Task: estimate the DFT-r2SCAN result for Al4C4LiLu in P-3m1, #164.
Answer: bulk modulus 118 GPa

Task: estimate the DFT-r2SCAN result for C7Ta13Ti in P3, #143.
Answer: bulk modulus 266 GPa

Q: What does DFT-r2SCAN give for OsPtRe8 in P21/m, #11?
A: The bulk modulus is 382 GPa.

Q: What does DFT-r2SCAN give for C4Si3 in Pna21, #33?
A: The bulk modulus is 81 GPa.

Task: estimate the DFT-r2SCAN result for BaFe2Ge2 in I4/mmm, #139.
Answer: bulk modulus 52 GPa

Q: What does DFT-r2SCAN give for TlAlP2 in I-42d?
A: The bulk modulus is 72 GPa.

Q: What does r²SCAN+rVV10 give for AuCsSiTe3 in P213, #198?
A: The bulk modulus is 18 GPa.

Q: What does DFT-PBEsol give for NbScTe3 in R3m, #160?
A: The bulk modulus is 31 GPa.

Task: estimate the DFT-r2SCAN result for BiLaMgO6Si in R3, #146.
Answer: bulk modulus 155 GPa

Task: estimate the DFT-PBEsol result for GaLiO6Ti2 in Cm, #8.
Answer: bulk modulus 128 GPa

Q: What does DFT-r2SCAN give for AsSc4Se3 in I4/mmm, #139?
A: The bulk modulus is 88 GPa.

Q: What does DFT-r2SCAN give for Ga2NY4 in I4/mmm, #139?
A: The bulk modulus is 77 GPa.

Q: What does DFT-r2SCAN give for Mo2S6Ta in Cmcm, #63?
A: The bulk modulus is 43 GPa.

Task: estimate the DFT-r2SCAN result for L10 iron palladium in P4/mmm, #123.
Answer: bulk modulus 179 GPa

Q: What does DFT-r2SCAN give for NdCrOSe2 in C2/m?
A: The bulk modulus is 100 GPa.

Task: estimate the DFT-r2SCAN result for CdZn7Se8 in F-43m.
Answer: bulk modulus 63 GPa

Q: What does r²SCAN+rVV10 give for Cl4Cs2I2Pd in I4/mmm, #139?
A: The bulk modulus is 20 GPa.

Q: What does r²SCAN+U give for CuO2Rb3 in P21/c, #14?
A: The bulk modulus is 29 GPa.

Task: estimate the DFT-r2SCAN result for niobium iron antimonide in F-43m, #216.
Answer: bulk modulus 179 GPa

Q: What does DFT-r2SCAN give for Al3Ge3INa4O12 sodalite?
A: The bulk modulus is 58 GPa.

Q: What does DFT-r2SCAN give for Pb4Sn2Sb2O13 in C2221?
A: The bulk modulus is 143 GPa.

Task: estimate the DFT-r2SCAN result for Ca2H6MgMo in Fm-3m, #225.
Answer: bulk modulus 79 GPa

Q: What does r²SCAN+U give for NiO3Pt in R3c, #161?
A: The bulk modulus is 223 GPa.

Q: What does DFT-r2SCAN give for Sn3Ti5 in P63/mcm, #193?
A: The bulk modulus is 114 GPa.

Q: What does r²SCAN+rVV10 give for CdCsRbSnTe4 in I222, #23?
A: The bulk modulus is 19 GPa.

Task: estimate the DFT-r2SCAN result for O9Ta2Ti2 in Pmmn, #59.
Answer: bulk modulus 125 GPa

Task: estimate the DFT-r2SCAN result for Mg2O12Si5 in P2/c, #13.
Answer: bulk modulus 47 GPa

Task: estimate the DFT-r2SCAN result for AsBO3 in P213, #198.
Answer: bulk modulus 7 GPa

Q: What does DFT-r2SCAN give for Nb4O10Ta9 in P4/mmm, #123?
A: The bulk modulus is 256 GPa.

Q: What does r²SCAN+rVV10 give for Cs6Ta5ReOCl2F32 in P1?
A: The bulk modulus is 17 GPa.

Task: estimate the r²SCAN+rVV10 result for K8Pr6Se3S12 in P2.
Answer: bulk modulus 39 GPa

Task: estimate the DFT-r2SCAN result for Li2PdH2 in I4/mmm.
Answer: bulk modulus 48 GPa